Within r2SCAN+rVV10, Cu2CdGeTeSe3 [Cm] (at T = 300 K) is found to have a lattice thermal conductivity within one 100 nm grain (a) of 1.9 W/(m K), a lattice thermal conductivity within one 100 nm grain (b) of 2.0 W/(m K) and a lattice thermal conductivity within one 100 nm grain (c) of 1.7 W/(m K).

Within DFT (r2SCAN), olivine-type CaYGaO4 (at T = 300 K) is found to have a lattice thermal conductivity within one 100 nm grain (a) of 4.5 W/(m K), a lattice thermal conductivity within one 100 nm grain (b) of 7.0 W/(m K) and a lattice thermal conductivity within one 100 nm grain (c) of 5.5 W/(m K).

Within DFT (r2SCAN), Lu2Cu(SO4)2(TeO3)2 [P-1] (at T = 300 K) is found to have a lattice thermal conductivity within one 100 nm grain (a) of 2.2 W/(m K), a lattice thermal conductivity within one 100 nm grain (b) of 1.2 W/(m K) and a lattice thermal conductivity within one 100 nm grain (c) of 1.2 W/(m K).

MnZr2TaO8 [C2/m] (at T = 300 K) was studied in r2SCAN+U, where its lattice thermal conductivity within one 100 nm grain (a) equals 5.1 W/(m K), its lattice thermal conductivity within one 100 nm grain (b) equals 5.0 W/(m K) and its lattice thermal conductivity within one 100 nm grain (c) equals 5.7 W/(m K).

SrCaF4 [P4/mmm] (at T = 300 K) was studied in DFT (r2SCAN), where its lattice thermal conductivity within one 100 nm grain (a) equals 4.7 W/(m K), its lattice thermal conductivity within one 100 nm grain (b) equals 4.7 W/(m K) and its lattice thermal conductivity within one 100 nm grain (c) equals 3.6 W/(m K).

SrNi2(PO4)2 [P-1] (at T = 300 K) was studied in r2SCAN+U, where its lattice thermal conductivity within one 100 nm grain (a) equals 2.2 W/(m K), its lattice thermal conductivity within one 100 nm grain (b) equals 1.6 W/(m K) and its lattice thermal conductivity within one 100 nm grain (c) equals 1.6 W/(m K).

Within DFT (r2SCAN), MoO3 [P63] (at 600 K) is found to have a lattice thermal conductivity within one 100 nm grain (a) of 2.8 W/(m K), a lattice thermal conductivity within one 100 nm grain (b) of 2.8 W/(m K) and a lattice thermal conductivity within one 100 nm grain (c) of 3.8 W/(m K).

Within DFT (r2SCAN), MgIn2F8 [C2/m] (at T = 300 K) is found to have a lattice thermal conductivity within one 100 nm grain (a) of 5.1 W/(m K), a lattice thermal conductivity within one 100 nm grain (b) of 3.1 W/(m K) and a lattice thermal conductivity within one 100 nm grain (c) of 3.0 W/(m K).

AgScW2O8 [C2/c] (at T = 600 K) was studied in DFT (r2SCAN), where its lattice thermal conductivity within one 100 nm grain (a) equals 1.9 W/(m K), its lattice thermal conductivity within one 100 nm grain (b) equals 1.3 W/(m K) and its lattice thermal conductivity within one 100 nm grain (c) equals 2.5 W/(m K).

Within DFT (r2SCAN), Gd3ScO6 [Cmc2_1] (at T = 600 K) is found to have a lattice thermal conductivity within one 100 nm grain (a) of 1.7 W/(m K), a lattice thermal conductivity within one 100 nm grain (b) of 1.5 W/(m K) and a lattice thermal conductivity within one 100 nm grain (c) of 2.1 W/(m K).

HoBi2O4I [P4/mmm] (at 600 K) was studied in DFT (r2SCAN), where its lattice thermal conductivity within one 100 nm grain (a) equals 3.0 W/(m K), its lattice thermal conductivity within one 100 nm grain (b) equals 3.0 W/(m K) and its lattice thermal conductivity within one 100 nm grain (c) equals 0.57 W/(m K).

Within r2SCAN+rVV10, KGdTe4 [P4/nbm] (at T = 300 K) is found to have a lattice thermal conductivity within one 100 nm grain (a) of 1.4 W/(m K), a lattice thermal conductivity within one 100 nm grain (b) of 1.4 W/(m K) and a lattice thermal conductivity within one 100 nm grain (c) of 0.45 W/(m K).